Q: What does DFT-r2SCAN give for the C_i–Pt_Si center in silicon (charge +1, Cs symmetry, atom: the defect's C, with 3 Si as neighbours)?
A: The on-site force constant (stiffest axis, with all other atoms held) is 38.3 eV/Å², the on-site force constant (middle axis, with all other atoms held) is 16.1 eV/Å² and the on-site force constant (softest axis, with all other atoms held) is 3.95 eV/Å².

Q: What does DFT-r2SCAN give for the O_i–N_i center in 4H-silicon carbide (4H polytype, charge -1, Cs symmetry, atom: the defect's O, with 1 C and 3 Si as neighbours)?
A: The on-site force constant (stiffest axis, with all other atoms held) is 34.6 eV/Å², the on-site force constant (middle axis, with all other atoms held) is 22.8 eV/Å² and the on-site force constant (softest axis, with all other atoms held) is 16.6 eV/Å².

Task: estimate the DFT-r2SCAN result for a C_i center in α-quartz silica (charge -1, C1 symmetry, atom: the defect's C, with 1 O and 2 Si as neighbours).
Answer: on-site force constant (stiffest axis, with all other atoms held) 45.5 eV/Å², on-site force constant (middle axis, with all other atoms held) 39.4 eV/Å² and on-site force constant (softest axis, with all other atoms held) 7.57 eV/Å²

Q: What does DFT-r2SCAN give for the N_i–Si_Hf center in monoclinic hafnium oxide [P21/c] (charge +1, C1 symmetry, atom: the defect's N, with 2 O, 1 Si and 2 Hf as neighbours)?
A: The on-site force constant (stiffest axis, with all other atoms held) is 34.9 eV/Å², the on-site force constant (middle axis, with all other atoms held) is 21.0 eV/Å² and the on-site force constant (softest axis, with all other atoms held) is 16.8 eV/Å².

Q: What does DFT-r2SCAN give for the H_i–V_O center in α-alumina [R-3c] (charge +1, C2 symmetry, atom: the defect's H, with 4 Al as neighbours) (remark: the H fills the vacancy)?
A: The on-site force constant (stiffest axis, with all other atoms held) is 5.67 eV/Å², the on-site force constant (middle axis, with all other atoms held) is 4.54 eV/Å², the on-site force constant (softest axis, with all other atoms held) is 3.40 eV/Å² and the harmonic zero-point energy with H less that with D is 59 meV.